DFT results

Task: estimate the r2SCAN+U result for Li8CoO6 in P63cm.
Answer: square root of the c-axis mean-square displacement (MSD) of Li at 298 K 0.104 Å, rms vibrational amplitude of lithium in a direction perpendicular to c at 298 K 0.105 Å, square root of the c-axis mean-square displacement (MSD) of Co at 298 K 0.068 Å, rms vibrational amplitude of cobalt in a direction perpendicular to c at 298 K 0.069 Å, square root of the c-axis mean-square displacement (MSD) of O at 298 K 0.083 Å and rms vibrational amplitude of oxygen in a direction perpendicular to c at 298 K 0.084 Å

Task: estimate the DFT (r2SCAN) result for BeCs2F4 in Pnma.
Answer: F a-axis RMS displacement at 298 K 0.157 Å, rms vibrational amplitude of F in the b direction at 298 K 0.163 Å and square root of the c-axis mean-square displacement (MSD) of F at 298 K 0.162 Å

Task: estimate the DFT (r2SCAN) result for NiYbSi2 in Cmcm.
Answer: Yb a-axis RMS displacement at 298 K 0.071 Å, rms vibrational amplitude of Yb in the b direction at 298 K 0.078 Å, square root of the c-axis mean-square displacement (MSD) of Yb at 298 K 0.072 Å, Ni a-axis RMS displacement at 298 K 0.076 Å, rms vibrational amplitude of Ni in the b direction at 298 K 0.073 Å and square root of the c-axis mean-square displacement (MSD) of Ni at 298 K 0.073 Å

Task: estimate the DFT (r2SCAN) result for BiYO4 in P2_1/c.
Answer: O a-axis RMS displacement at 298 K 0.090 Å, rms vibrational amplitude of O in the b direction at 298 K 0.086 Å and square root of the c-axis mean-square displacement (MSD) of O at 298 K 0.085 Å

Task: estimate the DFT (r2SCAN) result for ZrAgKSeS2 in P2_1/m.
Answer: S a-axis RMS displacement at 298 K 0.104 Å, rms vibrational amplitude of S in the b direction at 298 K 0.089 Å and square root of the c-axis mean-square displacement (MSD) of S at 298 K 0.106 Å

Q: What does DFT (r2SCAN) give for Ni3Sn4 in R-3m?
A: The square root of the c-axis mean-square displacement (MSD) of Ni at 298 K is 0.078 Å, the rms vibrational amplitude of nickel in a direction perpendicular to c at 298 K is 0.085 Å, the square root of the c-axis mean-square displacement (MSD) of Sn at 298 K is 0.085 Å and the rms vibrational amplitude of tin in a direction perpendicular to c at 298 K is 0.080 Å.

Q: What does DFT (r2SCAN) give for Ga2Mg2CaN4 in Cm?
A: The Ca a-axis RMS displacement at 298 K is 0.085 Å, the rms vibrational amplitude of Ca in the b direction at 298 K is 0.092 Å, the square root of the c-axis mean-square displacement (MSD) of Ca at 298 K is 0.079 Å, the Mg a-axis RMS displacement at 298 K is 0.076 Å, the rms vibrational amplitude of Mg in the b direction at 298 K is 0.070 Å and the square root of the c-axis mean-square displacement (MSD) of Mg at 298 K is 0.075 Å.

Task: estimate the r2SCAN+rVV10 result for SrH4P2O6 in P-1.
Answer: P a-axis RMS displacement at 298 K 0.102 Å, rms vibrational amplitude of P in the b direction at 298 K 0.095 Å, square root of the c-axis mean-square displacement (MSD) of P at 298 K 0.116 Å, O a-axis RMS displacement at 298 K 0.121 Å, rms vibrational amplitude of O in the b direction at 298 K 0.119 Å and square root of the c-axis mean-square displacement (MSD) of O at 298 K 0.156 Å

Q: What does DFT (r2SCAN) give for Sc5SiS4 in I4/m?
A: The square root of the c-axis mean-square displacement (MSD) of Sc at 298 K is 0.083 Å, the rms vibrational amplitude of scandium in a direction perpendicular to c at 298 K is 0.082 Å, the square root of the c-axis mean-square displacement (MSD) of Si at 298 K is 0.071 Å, the rms vibrational amplitude of silicon in a direction perpendicular to c at 298 K is 0.072 Å, the square root of the c-axis mean-square displacement (MSD) of S at 298 K is 0.075 Å and the rms vibrational amplitude of sulfur in a direction perpendicular to c at 298 K is 0.075 Å.

Task: estimate the DFT (r2SCAN) result for Zn2CuCa2P3 in P6_3/mmc.
Answer: square root of the c-axis mean-square displacement (MSD) of Ca at 298 K 0.089 Å, rms vibrational amplitude of calcium in a direction perpendicular to c at 298 K 0.088 Å, square root of the c-axis mean-square displacement (MSD) of Cu at 298 K 0.101 Å, rms vibrational amplitude of copper in a direction perpendicular to c at 298 K 0.081 Å, square root of the c-axis mean-square displacement (MSD) of Zn at 298 K 0.102 Å and rms vibrational amplitude of zinc in a direction perpendicular to c at 298 K 0.092 Å

Task: estimate the DFT (r2SCAN) result for CrBeSm3S7 in P6_3.
Answer: square root of the c-axis mean-square displacement (MSD) of S at 298 K 0.084 Å and rms vibrational amplitude of sulfur in a direction perpendicular to c at 298 K 0.088 Å

Task: estimate the DFT (r2SCAN) result for weberite-type Na2Te2O7.
Answer: Na a-axis RMS displacement at 298 K 0.117 Å, rms vibrational amplitude of Na in the b direction at 298 K 0.131 Å, square root of the c-axis mean-square displacement (MSD) of Na at 298 K 0.125 Å, Te a-axis RMS displacement at 298 K 0.054 Å, rms vibrational amplitude of Te in the b direction at 298 K 0.055 Å and square root of the c-axis mean-square displacement (MSD) of Te at 298 K 0.058 Å

Task: estimate the r2SCAN+rVV10 result for GaLaTe2 in P2_1/m.
Answer: Te a-axis RMS displacement at 298 K 0.090 Å, rms vibrational amplitude of Te in the b direction at 298 K 0.102 Å and square root of the c-axis mean-square displacement (MSD) of Te at 298 K 0.092 Å

Task: estimate the r2SCAN+U result for V2O3F in Amm2.
Answer: F a-axis RMS displacement at 298 K 0.074 Å, rms vibrational amplitude of F in the b direction at 298 K 0.098 Å and square root of the c-axis mean-square displacement (MSD) of F at 298 K 0.078 Å

Task: estimate the DFT (r2SCAN) result for NiYGe2 in Cmcm.
Answer: Ge a-axis RMS displacement at 298 K 0.094 Å, rms vibrational amplitude of Ge in the b direction at 298 K 0.078 Å and square root of the c-axis mean-square displacement (MSD) of Ge at 298 K 0.079 Å

Q: What does DFT (r2SCAN) give for BaSrCu2S2F2 in P4mm?
A: The square root of the c-axis mean-square displacement (MSD) of Ba at 298 K is 0.093 Å, the rms vibrational amplitude of barium in a direction perpendicular to c at 298 K is 0.086 Å, the square root of the c-axis mean-square displacement (MSD) of Sr at 298 K is 0.092 Å, the rms vibrational amplitude of strontium in a direction perpendicular to c at 298 K is 0.091 Å, the square root of the c-axis mean-square displacement (MSD) of Cu at 298 K is 0.130 Å and the rms vibrational amplitude of copper in a direction perpendicular to c at 298 K is 0.158 Å.

Q: What does DFT (r2SCAN) give for ZnBa2O3 in C2/c?
A: The Ba a-axis RMS displacement at 298 K is 0.103 Å, the rms vibrational amplitude of Ba in the b direction at 298 K is 0.087 Å, the square root of the c-axis mean-square displacement (MSD) of Ba at 298 K is 0.085 Å, the Zn a-axis RMS displacement at 298 K is 0.086 Å, the rms vibrational amplitude of Zn in the b direction at 298 K is 0.081 Å and the square root of the c-axis mean-square displacement (MSD) of Zn at 298 K is 0.080 Å.

Q: What does DFT (r2SCAN) give for La3BO3N2 in Pnma?
A: The O a-axis RMS displacement at 298 K is 0.085 Å, the rms vibrational amplitude of O in the b direction at 298 K is 0.104 Å, the square root of the c-axis mean-square displacement (MSD) of O at 298 K is 0.091 Å, the N a-axis RMS displacement at 298 K is 0.086 Å, the rms vibrational amplitude of N in the b direction at 298 K is 0.097 Å and the square root of the c-axis mean-square displacement (MSD) of N at 298 K is 0.073 Å.

Q: What does r2SCAN+rVV10 give for MnRb2Te2 in Ibam?
A: The Rb a-axis RMS displacement at 298 K is 0.175 Å, the rms vibrational amplitude of Rb in the b direction at 298 K is 0.172 Å, the square root of the c-axis mean-square displacement (MSD) of Rb at 298 K is 0.160 Å, the Mn a-axis RMS displacement at 298 K is 0.142 Å, the rms vibrational amplitude of Mn in the b direction at 298 K is 0.144 Å and the square root of the c-axis mean-square displacement (MSD) of Mn at 298 K is 0.136 Å.

Task: estimate the r2SCAN+U result for BiNiO3 in R3.
Answer: square root of the c-axis mean-square displacement (MSD) of Bi at 298 K 0.073 Å, rms vibrational amplitude of bismuth in a direction perpendicular to c at 298 K 0.068 Å, square root of the c-axis mean-square displacement (MSD) of Ni at 298 K 0.076 Å, rms vibrational amplitude of nickel in a direction perpendicular to c at 298 K 0.069 Å, square root of the c-axis mean-square displacement (MSD) of O at 298 K 0.090 Å and rms vibrational amplitude of oxygen in a direction perpendicular to c at 298 K 0.082 Å

Task: estimate the DFT (r2SCAN) result for RhHoSr3O6 in R-3c.
Answer: square root of the c-axis mean-square displacement (MSD) of Sr at 298 K 0.074 Å, rms vibrational amplitude of strontium in a direction perpendicular to c at 298 K 0.074 Å, square root of the c-axis mean-square displacement (MSD) of Ho at 298 K 0.057 Å, rms vibrational amplitude of holmium in a direction perpendicular to c at 298 K 0.064 Å, square root of the c-axis mean-square displacement (MSD) of Rh at 298 K 0.052 Å and rms vibrational amplitude of rhodium in a direction perpendicular to c at 298 K 0.057 Å

Task: estimate the r2SCAN+U result for IrAlMnO6 in P-31c.
Answer: square root of the c-axis mean-square displacement (MSD) of O at 298 K 0.069 Å and rms vibrational amplitude of oxygen in a direction perpendicular to c at 298 K 0.066 Å

Q: What does r2SCAN+U give for NiTi4P6O24 in R-3?
A: The square root of the c-axis mean-square displacement (MSD) of O at 298 K is 0.097 Å and the rms vibrational amplitude of oxygen in a direction perpendicular to c at 298 K is 0.097 Å.

Task: estimate the r2SCAN+rVV10 result for Al2BaSe2S2 in Cccm.
Answer: Se a-axis RMS displacement at 298 K 0.098 Å, rms vibrational amplitude of Se in the b direction at 298 K 0.127 Å, square root of the c-axis mean-square displacement (MSD) of Se at 298 K 0.100 Å, S a-axis RMS displacement at 298 K 0.100 Å, rms vibrational amplitude of S in the b direction at 298 K 0.103 Å and square root of the c-axis mean-square displacement (MSD) of S at 298 K 0.122 Å